Simulation summary

crystal & case & theory & remark & total spin-up minus spin-down population of the Au atoms [electrons] & total spin-up minus spin-down population of the In atoms [electrons] & total spin-up minus spin-down population of the O atoms [electrons] \\
\hline
bixbyite In₂O₃ & Au_In, charge +1, spin 1/2, on the In site with 6 O at a mean 2.18 Å, about Ci symmetry & r²SCAN on HSE06 geometries & this charge is never the stable one & 0.37 & 0.00 & 0.63 \\